Simulation summary

[HSE06 + SOC] Ge/Si0.15625Ge0.84375 heterojunction, strained to Si0.75Ge0.25 (001): conduction band offset of Si0.15625Ge0.84375 with respect to Ge = -0.0791 eV, valence band offset of Ge with respect to Si0.15625Ge0.84375 = 0.169 eV, calculated bandgap of Ge = 0.583 eV, calculated bandgap of Si0.15625Ge0.84375 = 0.673 eV
[HSE06 + SOC] AlAs0.3125P0.6875/AlP heterojunction, strained to AlAs0.3125P0.6875 (001): conduction band offset of AlP with respect to AlAs0.3125P0.6875 = -0.137 eV, valence band offset of AlAs0.3125P0.6875 with respect to AlP = 0.170 eV, calculated bandgap of AlAs0.3125P0.6875 = 2.09 eV, calculated bandgap of AlP = 2.13 eV
[HSE06 + SOC] Si/Si0.84375Ge0.15625 heterojunction, strained to Si0.25Ge0.75 (001): conduction band offset of Si0.84375Ge0.15625 with respect to Si = 0.125 eV, valence band offset of Si with respect to Si0.84375Ge0.15625 = -0.0745 eV, calculated bandgap of Si = 0.627 eV, calculated bandgap of Si0.84375Ge0.15625 = 0.678 eV
[HSE06 + SOC] GaAs0.875Sb0.125/Al0.25Ga0.75As0.625Sb0.375 on GaAs(001): conduction band offset of Al0.25Ga0.75As0.625Sb0.375 with respect to GaAs0.875Sb0.125 = 0.338 eV, valence band offset of GaAs0.875Sb0.125 with respect to Al0.25Ga0.75As0.625Sb0.375 = -0.215 eV, calculated bandgap of GaAs0.875Sb0.125 = 1.06 eV, calculated bandgap of Al0.25Ga0.75As0.625Sb0.375 = 1.18 eV
[HSE06 + SOC] CdS/MgSe heterojunction, strained to MgS0.75Te0.25 (001): conduction band offset of MgSe with respect to CdS = 1.24 eV, valence band offset of CdS with respect to MgSe = 0.185 eV, calculated bandgap of CdS = 2.11 eV, calculated bandgap of MgSe = 3.53 eV
[a dielectric-dependent hybrid + SOC] β-Al0.75Ga1.25O3/β-Al1.5Ga0.5O3 on β-Al0.75Ga1.25O3(−201): conduction band offset of β-Al1.5Ga0.5O3 with respect to β-Al0.75Ga1.25O3 = 0.653 eV, calculated bandgap of β-Al0.75Ga1.25O3 = 5.95 eV, calculated bandgap of β-Al1.5Ga0.5O3 = 6.86 eV
[HSE06 + SOC] InAs0.75Sb0.25/InAs heterojunction, strained to InAs0.75Sb0.25 (001): conduction band offset of InAs with respect to InAs0.75Sb0.25 = -0.0670 eV, valence band offset of InAs0.75Sb0.25 with respect to InAs = 0.137 eV, calculated bandgap of InAs0.75Sb0.25 = 0.0541 eV, calculated bandgap of InAs = 0.124 eV
[HSE06 + SOC] In0.8125Ga0.1875As/In0.8125Al0.1875As heterojunction, strained to In0.8125Al0.1875As (001): conduction band offset of In0.8125Al0.1875As with respect to In0.8125Ga0.1875As = 0.216 eV, valence band offset of In0.8125Ga0.1875As with respect to In0.8125Al0.1875As = 0.108 eV, calculated bandgap of In0.8125Ga0.1875As = 0.393 eV, calculated bandgap of In0.8125Al0.1875As = 0.717 eV
[a dielectric-dependent hybrid + SOC] BaZrO3/SrZr0.75Ge0.25O3 heterojunction, strained to LaInO3 (001) (remark: this method failed a lab check: barrier for electrons): conduction band offset of SrZr0.75Ge0.25O3 with respect to BaZrO3 = 0.780 eV
[HSE06 + SOC] Al0.375Ga0.625As0.0625P0.9375/GaP on GaP(110): conduction band offset of GaP with respect to Al0.375Ga0.625As0.0625P0.9375 = 0.235 eV, valence band offset of Al0.375Ga0.625As0.0625P0.9375 with respect to GaP = -0.152 eV, calculated bandgap of Al0.375Ga0.625As0.0625P0.9375 = 2.14 eV, calculated bandgap of GaP = 2.22 eV
[HSE06 + SOC] In0.1875Al0.0625Ga0.75As/In0.375Ga0.625As0.625P0.375 heterojunction, strained to GaAs (001): conduction band offset of In0.375Ga0.625As0.625P0.375 with respect to In0.1875Al0.0625Ga0.75As = 0.0217 eV, valence band offset of In0.1875Al0.0625Ga0.75As with respect to In0.375Ga0.625As0.625P0.375 = 0.109 eV, calculated bandgap of In0.1875Al0.0625Ga0.75As = 1.12 eV, calculated bandgap of In0.375Ga0.625As0.625P0.375 = 1.25 eV
[HSE06 + SOC] Al0.5625Ga0.4375Sb/In0.1875Ga0.8125Sb heterojunction, strained to InAs (001): conduction band offset of In0.1875Ga0.8125Sb with respect to Al0.5625Ga0.4375Sb = -0.469 eV, valence band offset of Al0.5625Ga0.4375Sb with respect to In0.1875Ga0.8125Sb = -0.316 eV, calculated bandgap of Al0.5625Ga0.4375Sb = 1.22 eV, calculated bandgap of In0.1875Ga0.8125Sb = 0.439 eV